crystal	symmetry	case	observed	theory	remark	result
O4SiZn2	Pbam	-	O4SiZn2 (willemite, R-3): band gap = 5.4 eV	DFT-HSE06	-	calculated smallest direct gap 4.309 eV
ordered Al0.8Ga0.2P0.8As0.2	Imm2	-	-	GFN1-xTB (tight binding)	-	shear modulus (Hill average) 36.18 GPa; Young's modulus (Hill average) 92.35 GPa; Poisson's ratio (Hill average) 0.276; Vickers hardness (empirical estimate) 5.463 GPa; longitudinal speed of sound in a polycrystal 6.364 km/s; transverse speed of sound in a polycrystal 3.538 km/s
Cu2GeSe2Te2Zn	P1	-	-	DFT-HSE06	-	hole mass (harmonic mean over directions) 0.219 m_e; energy of mixing from Cu2ZnGeTe4 and Cu2ZnGeSe4 in the I-4 structure 12.30 meV/atom
AlGaNbTi	Pmmm	+2% biaxial strain in the (100) plane, other dimensions held	-	PET-OMat-S (machine-learned potential)	without LO-TO splitting	top optical phonon 295 cm-1
IF	Cmcm	-	-	HSE06+D3	-	calculated band gap 2.00 eV
F6Li2Pb	P-31m	-	-	vdW-DF2	-	shear modulus (Hill average) 32.86 GPa; Young's modulus (Hill average) 82.97 GPa; elastic constant C11 93.88 GPa; elastic constant C12 32.46 GPa; elastic constant C13 43.56 GPa
CuLiPd6Pt4	I4/mmm	-	-	DFT-r2SCAN	-	lowest optical phonon at the zone centre (negative if imaginary) 59.27 cm⁻¹
NbO4Y	C2/m	-	-	optPBE-vdW	-	energy of formation -3.36 eV/atom